First-principles data

Experimentally, AlN (P63mc) has a band gap of 6.0 eV (direct). Within mBEEF, rock-salt aluminum nitride is found to have a computed band gap of 5.63 eV.
tetragonal Fe₂RuCd₃ [P4/mmm, #123] was studied in SevenNet-l3i5 (machine-learned potential) (remark: doubtful: it relaxed to a cell whose proportions differ from the given one's by over 8%), where its energy of formation equals 0.45 eV per atom.
cubic Ba₃SnO [Pm3̄m, #221] (at the lattice parameters of Sr₃SnO) was studied in r2SCAN meta-GGA (remark: without LO-TO splitting), where its top optical phonon equals 251 cm⁻¹.
tetragonal FePtSi₂ [P4/mmm, #123] was studied in r2SCAN meta-GGA, where its lowest optical phonon at the zone centre (negative if imaginary) equals 37.50 cm⁻¹.
Within WC, tetragonal Pb₃S₂Se [I4/mmm, #139] (P = 4 GPa) (remark: doubtful: the gap is so narrow that the bands may be crossed or inverted) is found to have a computed band gap of 0.04 eV.
Li3Cl2At [Imm2] (-2.4% biaxial strain in the (001) plane) was studied in r2SCAN meta-GGA, where its volume equals 24.7 Å³ per atom.
Within DFT-LDA, hexagonal WPt₅ [P6̄2m, #189] (P = 3 GPa) is found to have a density of states within about 0.2 eV of the Fermi level of 1.044 states/eV per atom.
CaAgTeI [R-3m] was studied in rVV10, where its mean electron mass equals 0.24 electron masses.
Within WC, monoclinic Ag₂Ga₂STe₃ [C2, #5] is found to have a mean electron mass of 0.07 electron masses.
Within DFT-LDA, monoclinic Ta₁₀MoW [C2/m, #12] is found to have a computed band gap of 0.00 eV.
monoclinic ScClI₂ [C2/m, #12] was studied in r2SCAN+D3(BJ), where its hole mass (harmonic mean over directions) equals 0.835 m_e.
Within SevenNet-0 (machine-learned potential), Hf2AlC [R3m] is found to have a shear modulus (Hill average) of 50.13 GPa, a Young's modulus (Hill average) of 133.2 GPa, an elastic constant C11 of 205.7 GPa, an elastic constant C12 of 83.64 GPa, an elastic constant C13 of 98.06 GPa and an elastic constant C33 of 191.0 GPa.